Computed values

Q: What does r2SCAN0 give for AlYSc2Si4O14 (space group C2, No. 5) (remark: doubtful: it includes the strain energy of another functional's geometry)?
A: The energy of mixing from ScYSi2O7 and ScAlSi2O7 in the C2 structure is 29.73 meV/atom.